Simulation summary

crystal & case & method & remark & result \\
\hline
yttrium and cerium co-doped monoclinic HfO$_2$ (P21/c) on 6.25% and 3.12% of cation sites respectively, with 1.56% of O sites vacant for charge compensation & fully relaxed, single Hf$_{29}$Y$_2$CeO$_{63}$ SQS & hybrid DFT (HSE06) & not checked against measurements & shortest axis of the pseudocubic unit cell 5.157 Å; intermediate pseudocubic lattice constant 5.196 Å; longest edge of the pseudocubic cell 5.320 Å \\
α-cristobalite SiO$_2$(101) at a hydroxyl coverage of 4.9 nm⁻² (one OH per silanol Si) & reaction O-WCl5* + NH3 → O-WCl4(NH2)* + HCl (co-reactant's ligand exchange; following O-H* + WCl6 → O-WCl5* + HCl; the grafted W is bonded to one O of the surface), calculated in a cell of 1.63 square nanometers & rev-vdW-DF2//r2SCAN+rVV10 & r2SCAN+rVV10 missed its lab check on barriers & activation energy E$_a$ measured from the adsorbed state 1.09 eV; barrier height measured from the separated reactants 0.40 eV; reverse activation energy relative to the adsorbed products 0.70 eV \\
hydroxylated anatase TiO2(001), with 4.7 terminal OH per nm² & O atom (in C3H8O2Ti; bonded to C and Ti) of the adsorbed product of the step (O)2Ti(OiPr)2* + H2O → (O)2Ti(OH)(OiPr)* + iPrOH (earlier: Ti(OiPr)4 binds at O-H and loses OiPr as iPrOH, then the grafted group loses OiPr as iPrOH to another O-H), coverage 0.78 per nm² & r2SCAN on r2SCAN+rVV10 geometries & the real surface's full reconstruction is left out; the product may have lower forms & net Bader charge of the oxygen atom in the ground state -1.15 e; Bader charge on O in the core-hole state, including the charge of the hole -0.69 e; Bader electron gain ΔN of the adsorbate in response to core ionization (overestimates the transferred charge) 0.28 \\
Si(111) terminated with one F per outermost Si atom & etch step (*Si)SiF3 + Cl(g) → *Si• + SiClF3(g) (Cl• breaking the last Si-Si back bond; once the site has reacted with 2 F2), simulation cell with a 1.15 nm² cross-section parallel to the surface & RPBE//r2SCAN+rVV10 & not checked against measurements; an adsorbed atom starts beneath the surface; without the halogen atom's spin-orbit coupling & initial-state adsorption energy E$_{ads}$ (negative values indicate binding) -0.02 eV; overall reaction energy, separated reactants to separated products -3.52 eV \\